DFT results

Cd2HgSeTe2(010) surface (Cmc21), 7.8 Å thick layer by DFT-r2SCAN => γ_surf 0.20 J/m^2
SrAu6Si (R-3m) by vdW-DF2 (remark: doubtful: it includes the strain energy of another functional's geometry) => E_f -0.18 eV per atom
Ta2W3Mo4 (P-3m1), Mo-site Fe (Fe(Mo)) (next to 1 Mo, 3 Ta and 4 W), substituted fraction x = 1/16 by DFT-PBEsol => average DOS within approximately ±0.4 eV of the Fermi level 0.488 states/eV per atom, spin polarisation in the vicinity of the Fermi level 9.09 %, largest single-site spin moment (m_max) 1.565 Bohr magnetons
TiMnRh2 (P4/mmm) by SevenNet-l3i5 (machine-learned potential) => E_f -0.62 eV per atom
Lu2S2Te(010) surface (Immm), 10.4 Å thick layer by DFT-PBEsol => E_vac − E_VBM 5.54 eV
Ag2SnSiTe4 (Fmm2), neutral Ag interstitial (Ag(i)), 32-atom host supercell, chemical potentials taken from the elemental phases by r2SCAN+rVV10+SOC (remark: doubtful: it includes the strain energy of another functional's geometry) => formation energy E_f 1.02 eV
MgS2(11-20) surface (R-3m), 9.8 Å thick layer by DFT-PBEsol => E_vac − E_CBM 3.89 eV
Cu2O (Cmcm), (100) surface, 7.4 Å film by DFT-HSE06 => E_vac − E_VBM 6.00 eV; vs lab value: Cu2O (Pn-3m): ionisation energy = 5.4 eV
Mg3Co4Si4 (I-43m), Mg-site Zn (Zn(Mg)), substituted fraction x = 1/12 by DFT-r2SCAN => a-axis lattice constant 6.834 Å, mean distance between the dopant and its 8 nearest neighbours 2.696 Å, atomic volume change ΔΩ/Ω_0 -0.385 %
Ga7AlP6As2 (Cmm2) by DFT-HSE06 => calculated width of the largest electronic gap close to E_F 2.066 eV, calculated HOMO-LUMO gap 2.066 eV
HfTi3Bi2P2 (P3m1), (11-20) surface, 9.2 Å film by DFT-PBEsol => average DOS within approximately ±0.2 eV of the Fermi level 0.658 states/eV per atom
LaPrRh6B4 (P6/mmm) by DFT-PBEsol => average DOS within approximately ±0.4 eV of the Fermi level 0.969 states/eV per atom, spin polarisation in the vicinity of the Fermi level 57.04 %, largest single-site spin moment (m_max) 1.808 Bohr magnetons, energy of mixing ΔE_mix (reference states: PrRh3B2 and LaRh3B2, both in space group P6/mmm) 6.227 meV/atom
Mg8AuAl2 (Immm) by DFT-HSE06 => calculated E_gap 0.00 eV
La3Pd2CuAl3(10-10) surface (P-62m), 18.8 Å thick layer by BLYP => average DOS within approximately ±0.2 eV of the Fermi level 0.685 states/eV per atom
Rb4HfTe4(110) surface (I-42m), 20.9 Å thick layer by DFT-HSE06 => mean distance to the closest neighbouring atom 3.150 Å, distance between the top and bottom atomic planes of the slab 20.42 Å, shortest interatomic distance 2.675 Å
SrZnO2 (P3121), O-site P (P(O)), substituted fraction x = 1/18 by DFT-PBEsol (remark: doubtful: this method may have relaxed the cell to another structure than the given one) => ΔE_sub 4.82 eV